First-principles data

Calculations on BaCa$_{2}$O$_{3}$ (P-3m1) with DD-r2SCANH with spin-orbit coupling yield a difference between the lowest direct and fundamental band gaps (E$_{dir}$ − E$_{g}$) in DD-r2SCANH of 0.21 eV.
With r²SCAN, we obtain for Na$_{4}$Ti$_{5}$O$_{12}$ (C2/m) a theoretical density of 3.35 g cm⁻³, a decomposition energy (negative if stable) of 96 meV atom⁻¹ and an atomization energy per atom of 5.83 eV/atom.
With r2SCAN, against HSE06's band edges, we obtain for the magnesium interstitial in LuTa$_{3}$O$_{9}$ (P2$_{1}$/m) a deepest defect energy level (above the VBM or below the CBM, whichever is closer) of 0.27 eV.
Calculations on Cd2Nb2O7 (Fd-3m) with r²SCAN yield a ΔE$_{f}$ of -2.36 eV/atom.